Formula  Space group  Method  Result
As₂CaNi₂Y  P6₃/mmc, no. 194  DFT-r2SCAN  hyperbolic bandwidth 0.14 eV; C* (CIE L*C*h) 16; L* value 72; redness (a*) -8; b* component in CIE L*a*b* color space 14; minimum principal-axis plasma energy ħω_p,min 0.92 eV
AgCl₅Cs₂Ge  Ima2, no. 46  DD-r²SCANH with spin-orbit coupling  Eg^dir − Eg (DD-r2SCANH) 0.09 eV
HgMgO₄P  C2/c, no. 15  DFT-HSE06  calculated band gap Eg 4.05 eV
B₂Co₂CrFe  Fmm2, no. 42  DFT-PBE  enthalpy of formation -0.27 eV atom⁻¹